[MACE-MPA-0+D3(BJ) (machine-learned potential)] triclinic In₂Si₄O₁₁ (P1̄, triclinic): ΔHf = -2.43 eV/atom
[DFT-r2SCAN] monoclinic Mg₂CrTaN₄ (P2/m, monoclinic): magnetization M = 0.00 μB/atom
[PET-OMat-S (machine-learned potential)] trigonal Rh₂Ga₂Sn (P3̄m1, trigonal): ΔHf = -0.45 eV/atom
[SOGGA] L21 TiRu₂Al: ΔHf = -0.72 eV/atom
[DFT-PBEsol] trigonal W₄Nb₅ (P3̄m1, trigonal) (remark: without LO-TO splitting): maximum zone-center phonon frequency (no LO-TO splitting) = 246 cm-1
[DFT-r2SCAN] tetragonal Cd₃HgS₃Se (P4/mmm, tetragonal): 589 nm reflectivity = 28.75 %, real part of the complex refractive index at 589 nm = 3.285, real part of the complex refractive index at 193 nm = 1.435, imaginary part of the refractive index at 193 nm = 1.783
[DFT-HSE06] HgWO4 (I41/a): theoretical minimum vertical band gap = 3.527 eV
[DFT-r2SCAN] monoclinic SnHg₅S₆ (P2/m, monoclinic) (remark: doubtful): ΔHf = -0.15 eV/atom
[DFT-PBEsol] PtAg (Fd-3m): atomic volume = 15.6 Å^3/atom
[DFT-r2SCAN] orthorhombic chromium diarsenide (CrAs₂) (Pnnm, orthorhombic) (remark: not the ground state): ΔHf = -0.24 eV/atom
[CAM-B3LYP] GeIBr2 (C2/m): theoretical minimum vertical band gap = 6.100 eV
[DFT-HSE06] AuCu3-type UIn₃ (remark: not the ground state): second-order elastic constant C44 = 45.26 GPa, highest spin moment of any atom = 2.654 Bohr magnetons, Poisson's ratio νH in the Hill approximation = 0.238, polycrystalline longitudinal elastic wave velocity vl = 3.582 km s⁻¹, transverse sound velocity vt of the polycrystalline aggregate = 2.100 km s⁻¹, ΘD (elastic) = 236.5 K; vs lab value: ordered moment = 1 μB (AuCu3 type, for U, neutron diffraction or Mössbauer), Debye temperature = 174 K (AuCu3 type, powder, 0 K, calorimetric, approximate, not corrected for antiferromagnetic contribution, low-temperature specific heat)
[DFT-HSE06] trigonal MgCd₅S₄Te₂ (P3m1, trigonal): atomic volume = 28.2 Å^3/atom
[DFT (LDA)] hexagonal NiCo₆Pt (P6̄m2, hexagonal): local orbital moment on the most magnetic species = 0.061 Bohr magnetons, Poisson's ratio νH in the Hill approximation = 0.295, polycrystalline longitudinal elastic wave velocity vl = 6.120 km s⁻¹, transverse sound velocity vt of the polycrystalline aggregate = 3.297 km s⁻¹, ΘD (elastic) = 496.9 K
[vdW-DF-C09] trigonal ZnHfN₂ (P3m1, trigonal): ΔHf = -1.38 eV/atom
[DFT-r2SCAN] CaCoPdGe2 (I-4m2): ΔHf = -0.55 eV/atom
[r²SCAN+rVV10] monoclinic C₁₄H₂₄N₂NiO₁₅P₄ (C2/c, monoclinic), ε_biax = +1% in the (001) plane: highest spin moment of any atom = 1.685 Bohr magnetons
[r²SCAN+D3(BJ)] monoclinic Cu₂VTe₃Se (Cm, monoclinic): theoretical density = 5.788 g/cm3, average nearest-neighbor distance = 2.412 Å, unit-cell edge length a = 8.111 Å, lattice parameter b = 7.918 Å, lattice parameter c = 5.732 Å, cell angle beta (conventional cell) = 94.26 degrees
[SCAN] tetragonal YScS (P4/nmm, tetragonal): mean density of states in a window of roughly ±0.2 eV centred on EF = 0.679 states/eV per atom
[DFT-HSE06] monoclinic CuBSSe (Cc, monoclinic), under an applied pressure of 8 GPa: atomic volume = 14.5 Å^3/atom
[PET-OMat-S (machine-learned potential)] AuGaS2 (I-42d): atomic volume = 21.8 Å^3/atom
[OFR2] Si3Ge2Sn (I-4m2): atomic volume = 22.8 Å^3/atom
[DFT-r2SCAN] tetragonal Sn₃SeTe₂ (I4/mmm, tetragonal), +1% uniaxial strain parallel to [001]: unit-cell edge length a = 4.428 Å, lattice parameter c = 18.93 Å, theoretical density = 6.176 g/cm3, average nearest-neighbor distance = 3.079 Å, shortest center-to-vertex distance in the Sn coordination polyhedron = 3.025 Å, largest Sn–ligand distance in the first coordination shell = 3.262 Å
[DFT-r2SCAN] rhombohedral Cd₅Hg₂Te₇ (R3m, rhombohedral), ε_biax = -1.5% in the (0001) plane: unit-cell edge length a = 4.575 Å, lattice parameter c = 80.47 Å, theoretical density = 6.341 g/cm3, average nearest-neighbor distance = 2.823 Å, shortest center-to-vertex distance in the Cd coordination polyhedron = 2.820 Å, largest Cd–ligand distance in the first coordination shell = 2.837 Å
[DFT-HSE06] hexagonal Na₂AgAuSe₂ (P6̄m2, hexagonal): min. optical phonon freq. at Γ (imag. as negative) = 31.91 cm-1
[DFT-PBEsol] orthorhombic Au₂GaAl₂ (Cmc2₁, orthorhombic): theoretical density = 9.886 g/cm3, average nearest-neighbor distance = 2.555 Å, unit-cell edge length a = 4.281 Å, lattice parameter b = 13.16 Å, lattice parameter c = 6.171 Å, mean first-shell distance ⟨R⟩ for the Al site = 2.689 Å
[rev-vdW-DF2] tin(IV) sulfide (SnS₂), 2D sheet: electron affinity = 5.43 eV
[DFT-r2SCAN] tetragonal BaHgSb₂ (P4/nmm, tetragonal): atomic volume = 32.4 Å^3/atom
[DFT-r2SCAN] monoclinic Cu₃AuIn₅Sn₃ (Cm, monoclinic): unit-cell edge length a = 9.054 Å, lattice parameter b = 9.065 Å, lattice parameter c = 7.858 Å, theoretical density = 8.296 g/cm3, average nearest-neighbor distance = 2.754 Å, cell angle beta (conventional cell) = 125.1 degrees
[DFT-HSE06] monoclinic Ga₅AlP₄As₂ (Cm, monoclinic): theoretical E_gap = 2.13 eV
[DFT-r2SCAN] orthorhombic RuZr₂N (Immm, orthorhombic): theoretical density = 7.574 g/cm3, average nearest-neighbor distance = 2.111 Å, unit-cell edge length a = 3.224 Å, lattice parameter b = 4.045 Å, lattice parameter c = 10.01 Å, average nearest-neighbor distance at the 2-coordinate Ru site = 2.022 Å
[DFT-PBEsol] trigonal Cr₂TiW₂N₅ (P3m1, trigonal): mean density of states in a window of roughly ±0.2 eV centred on EF = 0.571 states/eV per atom, spin polarization P close to the Fermi level = 0.31 %, highest spin moment of any atom = 0.365 Bohr magnetons